{"formula": "Pb2O3", "sg": "Cmcm", "xc": "r2SCAN+rVV10", "⟨q_Bader⟩(Pb) [e]": 1.73, "⟨q_Bader⟩(O) [e]": -1.15}
{"formula": "monoclinic CsTiCl₃", "sg": "C2/m", "xc": "r2SCAN+U+rVV10", "⟨q_Bader⟩(Cs) [e]": 0.88, "⟨q_Bader⟩(Ti) [e]": 1.51, "⟨q_Bader⟩(Cl) [e]": -0.80}
{"formula": "monoclinic SrCoN₃", "sg": "C2/m", "xc": "r²SCAN", "⟨q_Bader⟩(Sr) [e]": 1.56, "⟨q_Bader⟩(Co) [e]": 0.74, "⟨q_Bader⟩(N) [e]": -0.77}
{"formula": "TiW4Cr", "sg": "C2/m", "xc": "r²SCAN", "⟨q_Bader⟩(Ti) [e]": 1.28, "⟨q_Bader⟩(W) [e]": -0.38, "⟨q_Bader⟩(Cr) [e]": 0.23}